Calculations on rhombohedral NbTaAg2O6 [R3] (+0.8% biaxial strain in the (11-20) plane) with DFT-PBEsol (remark: doubtful) yield a hole effective mass (harmonic mean over directions) of 1.696 m_e.
With DFT (r2SCAN), we obtain for a 2D form of Sn2ZrHfSe8 (on the lattice of HfZrSn2S8) a hole effective mass (harmonic mean over directions) of 0.264 m_e.
With DFT-PBE, we obtain for Cd4Zn2S3Se3 [P3m1] a hole effective mass (harmonic mean over directions) of 0.306 m_e.
With GLLB-SC, we obtain for calcite-type GaBO3 (-1.5% uniaxial strain along [1-100]) (remark: doubtful) a hole effective mass (harmonic mean over directions) of 1.358 m_e.